First-principles data

Calculations on the reaction HfCl3* + F* + HCl(g) → HfCl4* + HF(g) at a top Hf atom (originally bonded to 5 F and 1 O) on amorphous HfO<sub>2</sub> surface with an F coverage of 6.7 nm⁻² (simulation cell with a 1.19 nm² cross-section parallel to the surface) with r²SCAN+rVV10 (remark: not checked against measurements; a state may be metastable; one patch of a glass that a learned potential made; the surface is metastable, as it has a lower form) yield a reaction energy of the ligand's uptake of 0.25 eV.
Calculations on the reaction HfCl4 → HfCl3* + Cl* at a full inhibitor layer of HCOOH (bound by HCOOH → CHO2* + ½ H2; 7.6 per nm²) on clean ruthenium (0001) surface (1.57 nm² supercell, gas pressure 10 Pa) with transition-state theory on rev-vdW-DF2//r²SCAN+rVV10 (remark: not checked against measurements; from a constrained structure, not a true saddle; the inhibitors move aside, over an unknown barrier; the product can fall back, so it assumes a further step that takes 1 s; with estimated vibrations) yield a log10 of the net rate per site in s⁻¹, ignoring competing reactions (150 °C) of -11.9, a log10 of the net rate per site in s⁻¹, ignoring competing reactions (250 °C) of -12.2 and a log10 of the net rate per site in s⁻¹, ignoring competing reactions (350 °C) of -12.3.
With rev-vdW-DF2//r²SCAN+rVV10, we obtain for the reaction OH* + BuSH → SBu* + H2O (BuSH = butanethiol) on SiO<sub>2</sub>(101) (α-cristobalite, 4.9 single SiOH/nm²) (cell footprint 1.63 nm²) (remark: not checked against measurements; the gaseous product is hardly bound there) a reaction energy (from the separated reactants to the adsorbed products) of 0.50 eV.
With LAK ΔSCF on r²SCAN geometries, we obtain for an O atom (of a hydroxyl; neighbours Zn at 2.10 Å (which has 4 O), In at 2.19 Å (6 O), In at 2.19 Å (5 O); H at 0.995 Å; 0.99 Å from the defect) at interstitial H (charge -1; as a hydroxyl; nearest metals In at 2.6 Å, Zn at 2.7 Å, In at 2.7 Å, In at 2.7 Å and In at 2.8 Å) in amorphous In-Ga-Zn-O (In:Ga:Zn = 2:1:2) (remark: a learned potential made the glass; it may ionize in a larger cell; metals trap two of the electrons, and in HSE06 such forms are almost never as stable as charge +1; includes a lasting rearrangement of the glass; without the cell's charged background, about 0.2 eV higher per unit of positive charge) a core-level O 1s binding-energy shift (relative to its element's mean in the defect-free film) of 1.20 eV.
With r2SCAN, we obtain for an In atom (neighbours O at 2.10, 2.14, 2.19 and 2.37 Å; nearest metal In at 3.06 Å; 2.04 Å from the defect) with the most spin in its sphere at an O vacancy (charge +1; the missing O was bonded to 3 In; nearest metals In at 2.0 Å, In at 2.3 Å, In at 2.4 Å, Ga at 3.3 Å and Ga at 3.7 Å) in a-InGaZnO<sub>4</sub> at a low density of 4.75 g/cm³ (remark: not checked against measurements; a learned potential made the glass; this method's Ga and In couplings were 30 to 70% too small in two measured radicals; the isotropic part lacks core polarization; this form is never the stable one in HSE06) an isotropic ¹¹⁵In hyperfine coupling of 3864 MHz, a principal ¹¹⁵In hyperfine value (smallest in size) of 3802 MHz, a principal ¹¹⁵In hyperfine value (middle in size) of 3808 MHz and a principal ¹¹⁵In hyperfine value (largest in size) of 3984 MHz.
Calculations on bis(cyclopentadienyl)dihydridomolybdenum adsorbed on a full inhibitor layer of bis(dimethylamino)dimethylsilane (bound by SiMe2(NMe2)2 → SiC4H12N* + C2H6N*; 1.1 per nm²), less one molecule per cell, on bare TiN(100) (1.78 nm² cell) with transition-state theory on rev-vdW-DF2//r²SCAN+rVV10 (remark: not checked against measurements; with estimated vibrations) yield a Arrhenius activation energy of molecular desorption (250 °C) of 1.72 eV, a log10 of the rate constant of molecular desorption in s⁻¹ (150 °C) of -2.7, a log10 of the rate constant of molecular desorption in s⁻¹ (250 °C) of 1.3 and a log10 of the rate constant of molecular desorption in s⁻¹ (350 °C) of 3.9.
With detailed balance with unit sticking on optB88-vdW//rev-vdW-DF2, we obtain for O2 adsorbed on Si/Ti-terminated Ti5Si3(0001) (remark: the same calculation in rev-vdW-DF2 missed its lab check on binding energies; the program warned about an electronic state; some starts fell apart, so it may be short-lived) a log10 of the desorption rate constant in s⁻¹ (200 °C) of -9.6, a log10 of the desorption rate constant in s⁻¹ (300 °C) of -5.1 and a log10 of the desorption rate constant in s⁻¹ (400 °C) of -2.0.
Calculations on MoOCl<sub>4</sub> on Cl-precovered Mo(110) (8.0 Cl/nm²) (1.12 nm² of surface per periodic cell) with r²SCAN+rVV10//rev-vdW-DF2 (remark: the same calculation in rev-vdW-DF2 missed its lab check on clean surfaces; the layer rearranges into a higher form than its reference, and a lower one may exist; an adsorbed state may be short-lived; it may split as it lands; it binds differently on the clean surface) yield a change in adsorption energy from the clean surface (positive if weaker) of 4.76 eV.
Calculations on one Nb atom on free-standing monolayer 1T-PtS2 with one S vacancy in the upper face with HSE06+rVV10 on r²SCAN+rVV10 geometries (remark: not checked against measurements; a trap on the path costs more to leave; from below, a trap on the path costs more to leave; assumes that the spin changes freely) yield a barrier to pass through the sheet from where it lands (from above) of 1.34 eV and a barrier to pass through the sheet from where it lands (from below) of 0.29 eV.
With rev-vdW-DF2//r²SCAN+rVV10, we obtain for the reaction [CH3O]* + Ru(tmm)(CO)3 → [CH3O]Ru(tmm)(CO)2* + CO (Ru(tmm)(CO)3 = tricarbonyl(trimethylenemethane)ruthenium) at a full inhibitor layer of trimethoxy(propyl)silane (bound by Si(nPr)(OMe)3 → SiC5H13O2* + CH3O*; 1.3 per nm²) on clean (001) surface of C54-type TiSi<sub>2</sub> (cell footprint 1.57 nm²) (remark: not checked against measurements; other bonds change too; the by-product is still bonded; the slab has a lower form) a reaction energy (from the separated reactants to an intermediate that still holds the by-product) of 0.41 eV.
Calculations on CH<sub>3</sub>CH<sub>2</sub>CH<sub>2</sub>CH<sub>3</sub>(ads) → CH<sub>3</sub>CH<sub>2</sub>CH<sub>2</sub>CH<sub>2</sub>(ads) + H(ads) on the Ir(111) surface with rev-vdW-DF2 (remark: this method missed its lab check) yield an activation barrier from the adsorbed reactant of 0.59 eV and an energy of the transition state relative to the gas-phase reactant of 0.06 eV.
With r²SCAN+rVV10, we obtain for the etch step (*Si)(*SiH)SiF2 + HF(g) → (*Si)SiF3 + *SiH2 (HF breaking the Si-Si chain bond; once the site has reacted with 1 HF) on hydrogen-terminated silicon (110) with one Si-H bond per top-layer atom (computational cell spanning 1.25 nm² in the surface plane) (remark: not checked against measurements) an adsorption energy before reaction (negative if bound) of -0.27 eV, a reaction energy (from the separated reactants to the product) of -0.77 eV and a reaction energy (from the separated reactants to the product, at the best site found) of -0.92 eV.
Calculations on a free-standing β-Ga<sub>2</sub>O<sub>3</sub> (100) slab (C2/m phase) with 6 cation layers (indexed on a 12.2 × 3.0 × 5.8 Å cell, 2×1 cell, with 2 × (O replaced by NH) on each face per 35 Å² cell) with r²SCAN+rVV10 (remark: not checked against measurements) yield a change from the bulk in the spacing between cation layers 1 and 2 (counted from the surface, mean of both faces) of 0.2 %, a change from the bulk in the spacing between cation layers 2 and 3 (counted from the surface, mean of both faces) of -0.8 % and a change from the bulk in the spacing between cation layers 3 and 4 (counted from the surface, mean of both faces) of 0.0 %.
Calculations on gaseous BCl (name: boron monochloride) with binary-encounter-Bethe (BEB) theory on Hartree-Fock orbitals with an ωB97M-V threshold (remark: not checked against measurements) yield a peak total electron-impact ionization cross section of 5.01 Å² and an electron energy at the peak of the ionization cross section of 68 eV.
Calculations on Si (Fd-3m) with Al on 1.56% of the Si sites (7.7×10²⁰ cm⁻³) (periodic array of neutral dopants, at the undoped r2SCAN lattice, no spin-orbit coupling) with LAK on r²SCAN geometries (remark: not checked against measurements) yield a Fermi level below the valence band edge of 0.234 eV and a Fermi level below the conduction band edge of 1.295 eV.
With rev-vdW-DF2, we obtain for gaseous Ta2I10 (from the crystal with space group P-1, 1 formula unit per primitive cell, hypothetical packing copied from the Nb analogue) a dipole moment of 0.00 D, a lowest harmonic wavenumber of 22 cm-1 and a mean Ta-I bond length of 2.766 Å.
Calculations on the gas-phase oxidative addition RhCp(CO) + SiH4 → RhH(SiH3)Cp(CO) with ωB97X-D3(BJ) yield a reaction entropy at 298 K and 1 bar of -149.2 J/(mol K) and a zero-point contribution to the reaction enthalpy of 11.9 kJ/mol.
Calculations on the reaction CH3C* + O* → CH2C* + OH* on Cu(111) with RPBE//rev-vdW-DF2 (remark: not checked against measurements) yield a reaction energy (each species adsorbed separately) of -0.14 eV.
Calculations on gaseous SeO2⁻ (doublet, anion of: selenium dioxide) with ωB97X-D3(BJ) yield a zero-point energy of 0.132 eV.
With ωB97M-V//ωB97X-D3(BJ), we obtain for the gas-phase dissociative ionization e⁻ + MoCl2(OMe) → MoCl(OMe)⁺ + Cl + 2 e⁻ (remark: not checked against measurements) a thermochemical threshold energy at 0 K of 11.67 eV.
With r²SCAN+rVV10, we obtain for strontium-doped tetragonal ZrO<sub>2</sub> (space group P42/nmc) with Sr on 3.12% of its cation sites and compensating vacancies on 1.56% of its O sites (in-plane cell vectors of the polar phase's (001) plane scaled by -2% biaxial strain, own orientation of lowest energy, one special quasi-random Zr<sub>31</sub>SrO<sub>63</sub> cell) a density of 6.067 g/cm³ and an effective polar phonon frequency of 209 cm-1.
With HSE06-D3(BJ)//r²SCAN+rVV10, we obtain for the reaction O-[C3H9Si]* + Hf(NMe2)4 → O-Hf(NMe2)3* + [C3H9Si]NMe2 (Hf(NMe2)4 = tetrakis(dimethylamido)hafnium) at a full inhibitor layer of (dimethylamino)trimethylsilane (bound by SiMe3(NMe2) + H* → SiC3H9* + C2H7N; 2.0 per nm²), less one molecule per cell, on (0001) surface of β-Si<sub>3</sub>N<sub>4</sub> with 6.0 OH and 6.0 NH groups per square nanometre (cell footprint 1.50 nm²) (remark: not checked against measurements; the slab has a lower form) a reaction energy (from the separated reactants to the adsorbed products) of -1.24 eV.
With r2SCAN, we obtain for interstitial H in PtAl2 (Fm-3m) (most stable site, H next to 1 Pt) a shortest H-Pt distance of 1.64 Å and a distance of H from the nearest ideal Pt site of 1.73 Å.
With ωB97X-D3(BJ), we obtain for gaseous NbO2 (name: niobium dioxide) a Nb-O distance (center to ligand) of 1.698 Å and a O-Nb-O angle of 106 degrees.